Calculated properties

crystal  symmetry  method  remark  result  experimental value
NdIr3  R-3m  r²SCAN  -  volume-normalised absorption cross-section of a small spherical particle in water over 400–700 nm 11 μm²/μm³; volume-normalised absorption cross-section of a small spherical particle in water over 700–1350 nm 3.1 μm²/μm³  -
PdAu2Ga8  C2/m  r²SCAN  -  Ga–Ga nearest-neighbor distance 2.52 Å; closest Pd–Ga contact distance 2.53 Å; closest Au–Ga contact distance 2.63 Å  -
UGeS  P4/nmm  r²SCAN  -  Ge–Ge nearest-neighbor distance 2.72 Å; closest U–S contact distance 2.81 Å  -
Hf2ZrNi4Ge4  No. 71  r²SCAN  -  average QTAIM atomic volume of Hf 13.4 Å3; average QTAIM atomic volume of Zr 14.5 Å3; average QTAIM atomic volume of Ni 12.9 Å3; average QTAIM atomic volume of Ge 17.4 Å3  -
Na3P (trisodium phosphide)  No. 185  r²SCAN  -  heat of formation -0.5 eV per atom  Na3P (Na3As type, P63/mmc): formation enthalpy -32 kcal/mol
CaRhGaGe2  No. 119  r²SCAN  -  heat of formation -0.5 eV per atom  -
Sc2NiSi3  No. 69  r²SCAN  metallic, and in good metals electrons carry most of the heat  bulk-to-shear modulus ratio 1.55; longitudinal sound velocity 7.43 km/s; transverse sound velocity 4.37 km/s; average speed of sound 4.84 km/s; Debye temperature 570 K; theoretical minimum κL 1.4 W/(m K)  -
LaYFe2Si2  No. 99  r²SCAN  -  La 5d projected DOS at the Fermi level (states/eV per La atom) 0.90; La 4f projected DOS at the Fermi level (states/eV per La atom) 0.077; Y 4d projected DOS at the Fermi level (states/eV per Y atom) 0.82; Fe 3d projected DOS at the Fermi level (states/eV per Fe atom) 0.84; Si 3p projected DOS at the Fermi level (states/eV per Si atom) 0.12  -